Computed values

When Mn2Fe5Ga (space group I4/mmm) is calculated with GGA-PBEsol, the isotropic aggregate VS is 2.955 km/s and the ΘD (elastic) is 444.6 K. When neptunium mononitride (NpN) (space group P6_3mc) is calculated with GGA-PBEsol, the isotropic aggregate VS is 1.309 km/s and the ΘD (elastic) is 170.4 K.